Computed values

crystal & system & method & remark & result \\
\hline
amorphous GaZnO_x (Ga/Zn = 2/1) & O atom (bonded to 2 Ga and 1 Zn; 2.78 Å from the defect) at interstitial H (charge -1; as a hydroxyl; nearest metals Ga at 2.5 Å, Zn at 2.6 Å, Ga at 2.7 Å, Zn at 2.7 Å and Zn at 2.9 Å) & DFT (r2SCAN) & not checked against measurements; a learned potential made the glass; metals trap two of the electrons; includes a lasting rearrangement of the glass; without the cell's charged background, about 0.2 eV higher per unit of positive charge; with the core hole its sign may differ & ΔE$_{B}$(O 1s, initial state) with respect to the pristine-film O average -0.22 eV; initial-state ΔBE(O 1s) vs. the same atom without the defect -0.32 eV \\
aqueous-phase oxidation of AlCl₂(H₂O)-NH₂ (a model cluster for AlN) with H₂O₂ at the Al-N bond & reactants plus 3 explicit H2O, etchant conc. 1 M, multistep oxidative route & r2SCAN-D4/SMD//B3LYP-D4 & this method missed its lab check; includes the metal's uptake of water; the metal may hold too few waters & ΔG(separated reactants → reactant complex) at 25 °C -6.9 kJ mol⁻¹; Gibbs free energy difference ΔG at 25 °C of transition state 1 (Al-O formation accompanied by H transfer) with respect to the sum of the isolated reactants 39.8 kJ mol⁻¹; Gibbs free energy of the intermediate (bond intact, new non-water ligand on the metal) relative to the separated reactants at 25 °C -4.4 kJ mol⁻¹; ΔG(TS2) vs. separated reactants, N–O bond forming, Al–N and O–O bonds breaking, 2 H transfers, T = 25 °C 109.9 kJ mol⁻¹; ΔG of the product complex vs. separated reactants (25 °C) -103.5 kJ mol⁻¹ \\